Computed values

tetragonal ReNi₄ (space group I4/m, No. 87)
functional: rMS-RPBEl
density of states within about 0.2 eV of the Fermi energy: 0.644 states/eV per atom